compound	space group	case	functional	remark	result
polar orthorhombic (Pca21) HfO2 with Y on 12.5% of the cation sites and Mo on 6.25% of the cation sites	-	stress-free, one quasi-random Hf26Y4Mo2O64 cell, uniform polarization reversal with oxygen crossing the cation planes, through Pbcm	r2SCAN+rVV10	this method missed its lab check; real films switch at far lower fields	intrinsic coercive field from the maximum slope of the switching path, forward 18.8 MV/cm; intrinsic coercive field for backward switching, from the steepest slope of the energy path 19.3 MV/cm
wolfram	No. 229	ordered alloy formed by replacing 1 out of every 16 W atoms with Pt, uncharged W₁₅Pt ordered cell, symmetry Pm-3m, pulled along [100] under uniaxial stress	GGA-PBEsol	-	tensile stress (true) at 1% extension 3.33 GPa; tensile stress (true) at 2.5% extension 7.83 GPa; tensile stress (true) at 5% extension 13.9 GPa; tensile stress (true) at 7.5% extension 18.3 GPa; tensile stress (true) at 10% extension 20.4 GPa; tensile stress (true) at 12.5% extension 20.6 GPa
silicon dangling bond back-bonded to one oxygen and two germanium atoms near the interface of HfO₂/SiO₂ on Si₀.₇₅Ge₀.₂₅(001) biaxially strained to match silicon	-	0.4 Å into the Si0.75Ge0.25 from interface 4, the lower (001) face of Si0.75Ge0.25 against SiO2, total charge 0, reaction: Si-H + H2S → Si-SH + H2	HISS + transition-state theory with a kT/h prefactor	one path at one site in one model; more than one step, with one saddle converged; not checked against measurements	log10(k_forward [s⁻¹]), ZPE included, at 125 °C -7.8; log10(k_forward [s⁻¹]), ZPE included, at 400 °C 0.9
fluorinated (1̄11) surface of monoclinic HfO₂ with 18.3 F atoms per nm²	-	reaction Hf* + 4 F* + Si(CH3)3(OCH3)(g) → Hf vacancy + HfF3(OCH3)(g) + SiF(CH3)3(g) at a top Hf atom (originally bonded to 6 F; already out on the surface, 6.3 Å from its lattice site), rebuilt surface geometry, in-plane cell area 1.31 nm²	ωB97M-V//r2SCAN+rVV10	r2SCAN+rVV10 missed its lab check on which materials etch; the surface has many rebuilt forms, and lower ones may exist; the surface is metastable, as it has a lower form	overall energy of reaction per atom etched 2.41 eV
reaction Co(CH2CHCH2)(CO)3(g) + 4 SiH3Cl(g) → CoSi2(s) + 2 SiCl2(g) + 3/2 C2H2(g) + 3 CO(g) + 7 H2(g)	-	-	ωB97M(2) with measured sublimation enthalpies and rev-vdW-DF2's formation energy of the solid	the same calculation in ωB97M-V missed its lab check	ΔH_r at 298 K 7.93 eV
uncharged 180° domain wall in an SnS-type monolayer of Sn2SeTe (Sn and Se above, Sn and Te below)	-	starting wall site a row with the metal on the upper side, wall density two per 6 cells	GGA-PBEsol	not checked against measurements; the wall may be at a saddle, and functionals differ widely	σ_DW (negative if stripe domains are more stable) 7.98 meV/Å; peak polar displacement between the walls normalised to that of the uniformly polarised layer 0.52
bare tetragonal SrTiO3(001), SrO-ended	-	ordered monolayer of the phosphonic acid C12H27O3P (R-PO(OH)2 → RPO3H* + H*, R = dodecyl, H* on a surface anion)	r2SCAN+rVV10 on rev-vdW-DF2 geometries	not checked against measurements; a small difference, which magnifies errors; at one density or more, protons moved, so the layer isn't quite the equation's product; at one density or more, includes a rearrangement of the surface	differential reaction energy per molecule from 2.20 to 3.30 molecules/nm² (negative = favorable) -3.9 eV; differential reaction energy per molecule from 3.30 to 4.95 molecules/nm² (negative = favorable) -3.3 eV
sixfold-coordinated site on GaF₃(011̄2)	-	reaction Ga* + 3 F* + CH3OH(g) → Ga vacancy + GaF2(OCH3)(g) + HF(g) at a top Ga atom (originally bonded to 6 F), cell area 2.01 nm²	r2SCAN+rVV10	this method missed its lab check on which materials etch	overall energy of reaction per atom etched 4.87 eV
the reaction Ru(dmpd)2* → Ru(dmpd)* + dmpd* on Ru(10-15) precovered with 1.2 dmpd per nm²	-	1.69 nm² cell, dmpd: 2,4-dimethylpentadienyl	harmonic transition-state theory on rev-vdW-DF2	this method missed its lab check on clean surfaces' barriers; a lower path may have been missed; the saddle is mainly another motion than the bond's breaking; may be too fast, as any rise to the separated fragments isn't counted; DFT didn't follow the whole path	log10 of the unblocked reaction probability per gas-surface encounter at 300 °C (no blocking by the layer) 0.0
the reaction Si3H8* → SiH3SiHSiH3* + H* on Si-terminated IrSi(011) (axes b < a < c) precovered with 2.5 CH2CHCH2 per nm²	-	1.57 nm² cell	r2SCAN+rVV10//rev-vdW-DF2	the same calculation in rev-vdW-DF2 missed its lab check on clean surfaces' barriers; it may split as it lands; the layer rearranges into a higher form than its reference, and a lower one may exist	activation barrier relative to the adsorbed reactant 0.81 eV
amorphous Al₂O₃ on an amorphous InGaZnO₄ substrate	-	added C atom (bonded to 2 O at 1.24 to 1.30 Å and 1 Ga at 1.98 Å; 1.0 Å into the amorphous InGaZnO4 from the interface) at C on O's site with added H (charge +5; 2.7 Å into the amorphous InGaZnO4 from the interface) in a stack	HSE06 hybrid DFT	one small model of the interface; includes a wider rearrangement of the stack; atoms move off their sites	q_C (IAO, ground state) 0.32 e
non-crystalline In–Ga–Zn oxide with [In]:[Ga]:[Zn] = 1:4:1	-	O atom (bonded to 2 Ga and 1 Zn; 3.29 Å from the defect) at interstitial H (charge -1; as a hydroxyl; nearest metals Ga at 2.4 Å, Ga at 2.5 Å, Ga at 2.6 Å, Ga at 3.0 Å and In at 3.1 Å)	r2SCAN meta-GGA	such values missed their lab check; a learned potential made the glass; metals trap two of the electrons, and in HSE06 such forms are almost never as stable as charge +1	C_Q(¹⁷O) -3.57 MHz; asymmetry parameter η of the electric field gradient tensor 0.47
clean aluminum (111) surface	-	ordered monolayer of the carboxylic acid C19H38O2 (R-COOH → RCOO* + ½ H2, R = octadecyl), 3.63 × 10¹⁴ molecules/cm², 1 per cell	r2SCAN+rVV10 on rev-vdW-DF2 geometries	not checked against measurements; a thicker slab binds a little more weakly	grafting energy per molecule from the vapour onto the ungrafted surface (favourable when negative) -3.17 eV
Si₂H₆* on CsCl-structured RuSi(110), Ru/Si-terminated, precovered with 14.4 Si nm⁻²	-	A = 0.97 nm²	rev-vdW-DF2	-	Bader net charge Q_ads -0.04 e; ΔΦ_ads 0.02 eV; ω_max of the adsorbate (harmonic) 2152 cm⁻¹
gas-phase dissociative electron attachment e⁻ + Al(allyl)3 → Al(allyl)2⁻ + allyl	-	-	CCSD(T)//ωB97X-D3(BJ)	not checked against measurements	thermodynamic energy threshold E_thr at 0 K 1.43 eV
a-SiO₂ (4.1 Si-CH₃/nm²)	-	C atom (bonded to 3 H and C; one of 4 alike) of intact adsorbed Hf(OEt)4, 0.34 nm⁻² coverage	r2SCAN ΔSCF on r2SCAN+rVV10 geometries	not checked against measurements; one small patch, and a learned potential made the glass	core-level C 1s binding-energy shift (relative to C bonded to 3 H and C in gaseous Hf(OEt)4) -0.96 eV; initial-state part of the C 1s shift (relative to C bonded to 3 H and C in gaseous Hf(OEt)4) -0.21 eV; final-state (screening) part of the C 1s shift (relative to C bonded to 3 H and C in gaseous Hf(OEt)4) -0.75 eV
amorphous form of InGaZnO₄	-	In atom (bonded to 6 O; 3.39 Å from the defect) at interstitial H (charge +1; as a hydroxyl; nearest metals Ga at 2.3 Å, In at 2.5 Å, Zn at 2.5 Å, In at 2.8 Å and In at 3.4 Å)	r2SCAN meta-GGA	such values missed their lab check, which had only other elements; a learned potential made the glass; includes a lasting rearrangement of the glass	¹¹⁵In quadrupole coupling C_Q (eQV_zz/h) -236 MHz; asymmetry parameter η of the electric field gradient tensor 0.66
the reaction CuCl* + Al* → AlCl* + Cu* on Al/Cu-terminated η2-CuAl(001) (axes b < c < a)	-	-	RPBE//rev-vdW-DF2	the saddle is only one stage's, and another may be higher; DFT didn't follow the whole path	transition-state energy relative to the separately adsorbed reactants 0.65 eV
the gas-phase protolysis AlH(CH3)2 + H2O2 → AlH(CH3)(OOH) + CH4	-	-	r2SCAN-D4//ωB97X-D3(BJ)	the same calculation in ωB97M-V missed its lab check on activation energies	H(TS) − H(separated reactants) at 298 K on the singlet (S = 0) surface -29.3 kJ/mol
bare Ni(111)	-	ordered monolayer of the carboxylic acid C9H18O2 (R-COOH → RCOO* + ½ H2, R = octyl), 5.5 molecules per nm², 2 per cell	r2SCAN+rVV10 on rev-vdW-DF2 geometries	not checked against measurements	grafting energy per molecule from the vapour onto the ungrafted surface (favourable when negative) -1.76 eV; Φ_bare 5.02 eV
amorphous oxide of In and Ga in the atomic ratio 1:2	-	O atom (bonded to 1 In and 2 Ga; 2.97 Å from the defect) at an O vacancy (charge 0; the missing O was bonded to 2 In and 1 Ga; nearest metals In at 1.6 Å, Ga at 1.8 Å, In at 2.7 Å, Ga at 3.0 Å and Ga at 3.3 Å)	HSE06 on r2SCAN geometries	such values missed their lab check; a learned potential made the glass	C_Q(¹⁷O) 6.02 MHz
cluster of 2 Cu atoms on adsorbate-free Ge(100) in the p(2×2) buckled-dimer reconstruction	-	minimum-energy configuration found, non-reacted with the surface	rev-vdW-DF2	the same calculation in r2SCAN+rVV10 missed its lab check; an atom lies within the surface; the lowest form lies wholly beneath the top layer	per-atom dissociation energy of the supported cluster into isolated adatoms -0.10 eV; energy cost of splitting off one atom as an isolated adatom -0.20 eV
Pt2 cluster adsorbed on clean RuAl(110)	-	minimum-energy configuration found, non-reacted with the surface	GGA-PBEsol	the same calculation in r2SCAN+rVV10 missed its lab check	per-atom dissociation energy of the supported cluster into isolated adatoms 0.05 eV; energy cost of splitting off one atom as an isolated adatom 0.10 eV; formation energy per metal atom (reference: bulk metal) 0.29 eV
unpassivated NiO(100) surface	-	etch step CCl4(g) → CCl3 (on 2 Ni) + Cl (on 1 Ni), where the CCl3 is held only through its Cl, with no bond from its C to the surface (CCl4 breaking its C-Cl bond), cell area 1.38 nm²	transition-state theory on HSE06-D3(BJ)//r2SCAN+rVV10	not checked against measurements; a spin crossing wasn't calculated; no Hubbard U	log10(rate/s⁻¹) per free site, from the gas at 1 Torr and 25 °C -11.0; log10(rate/s⁻¹) per free site, from the gas at 1 Torr and 250 °C -5.3; log10(rate/s⁻¹) per free site, from the gas at 1 Torr and 600 °C -2.0; log10 of the unimolecular rate constant in s⁻¹ at 25 °C, adsorbed state to transition state -10.9; log10 of the unimolecular rate constant in s⁻¹ at 250 °C, adsorbed state to transition state -0.4; log10 of the unimolecular rate constant in s⁻¹ at 600 °C, adsorbed state to transition state 5.2
the reaction Rh(CH2CHCH2)(CO)2* → Rh(CO)2* + CH2CHCH2* on Al/Rh-terminated RhAl(110) precovered with 4.0 C2H5 per nm²	-	1.01 nm² cell	harmonic transition-state theory on r2SCAN+rVV10//rev-vdW-DF2	the same calculation in rev-vdW-DF2 missed its lab check on clean surfaces' barriers; DFT didn't follow the whole path; may be too fast, as any rise to the separated fragments isn't counted	log10 of the unblocked reaction probability per gas-surface encounter at 300 °C (no blocking by the layer) 0.0
amorphous In-Zn oxide (In:Zn = 1:5)	-	O atom (neighbours Zn at 1.92 Å (which has 4 O), Zn at 2.01 Å (4 O), Zn at 2.03 Å (4 O), Zn at 2.18 Å (5 O)), defect-free, quenched sample 5, 1 eV broadening, energy scale calibrated to ZnO's measured peak	r2SCAN with half a core hole	not checked against measurements; a learned potential made the glass	O K-edge absorption cross section at the 1st of 4 peaks 1.07 Mb; O K-edge XAS peak cross-section (peak 2 of 4) 1.07 Mb; O K-edge absorption cross section at the 3rd of 4 peaks 0.64 Mb; O K-edge XAS intensity at the top of peak 4 of 4 (as a cross section) 0.57 Mb
the reaction [CH3][N]1[SiH2]2[N]([CH3])[C]12[CH3]* → cyclo[C(CH3)N(CH3)SiH2N(CH3)]* on Ni/Si-terminated NiSi(010) (axes b < a < c)	-	-	harmonic transition-state theory on optB88-vdW//rev-vdW-DF2	the same calculation in rev-vdW-DF2 missed its lab check on barriers; further bonds break past the saddle	log10(k_−1/s⁻¹), reverse step, T = 300 °C 8.0
cubic Y2O3	Ia-3	interstitial O next to interstitial O, charge -1, spin 1/2, about C1 symmetry, nucleus: O with 1 O at 1.46 Å and 3 Y at 2.29 to 2.40 Å, part of the defect, 4.46 Å from the atom with the most spin	DD-PBE0 on HSE06 geometries	this charge is never the stable one	¹⁷O isotropic hyperfine coupling constant -1.25 MHz; A_dip(¹⁷O) (A∥ = A_iso + 2A_dip) -0.49 MHz; ¹⁷O C_Q -18.7 MHz; local spin population from Voronoi analysis 0.002 electrons
a-SiO₂ with OH:Si = 1:6 (Si₃₆O₇₅H₆ cell)	-	reaction Si-OH + HBr → Si-Br + H2O of one molecule with one Si-OH bond, at one 1.61 Å bond picked as typical, with the attacked Si bonded to 4 O, and the leaving O to 1 H and 1 Si at an angle of 120° to the bond, at the transition state	r2SCAN+rVV10	the glass is a bond-switching model; leaves out any barrier to the bond's final parting	Si–O distance (attacked atom to leaving atom) 1.72 angstrom; distance between the attacked Si and the Br of the molecule 3.00 angstrom; distance d(Br–H) between the molecule's Br and the H being transferred 1.84 angstrom; r(leaving O···transferred H) 1.10 angstrom
dissociation of adsorbed SiCl₄ into SiCl₃* and Cl* on Si-terminated NiSi₂(111) bearing 3.5 CH₃ per nm²	-	A = 1.15 nm²	optB88-vdW//rev-vdW-DF2	the same calculation in rev-vdW-DF2 missed its lab check on clean surfaces' barriers; the saddle is mainly another motion than the bond's breaking	activation barrier relative to the adsorbed reactant 0.88 eV; activation barrier for the back reaction starting from separately adsorbed products 1.78 eV; transition-state energy relative to the gas-phase reactant 0.28 eV; coverage-induced shift of the transition-state energy from its clean-surface value, both relative to the gas phase 0.18 eV
clean wz-ZnO(101̄0) surface	-	ordered monolayer of the carboxylic acid C7H5F9O2 (R-COOH → RCOO* + H*, R = 1H,1H,2H,2H-perfluorohexyl, H* on a surface anion), 1.99 × 10¹⁴ molecules/cm², 1 per cell	r2SCAN+rVV10 on rev-vdW-DF2 geometries	this kind of calculation missed its lab check; such changes were mostly too negative	change in work function after coating, taken as the vacuum-level step with band bending neglected 0.16 eV
Al substituting for Si at the tetragonal MoSi₂(110)/Ta-terminated WC-type TaN(0001) coincidence interface	-	solute coverage 1 atom per 0.71 nm², 4:9 coincidence cell, 0.1° rotation, TaN strained 2.8% and 2.5%	RPBE	not checked against measurements; an idealized interface, with no sites tried inside the TaN	energy of the solute at its most stable segregation site minus that on a substitutional site in bulk MoSi₂ -0.24 eV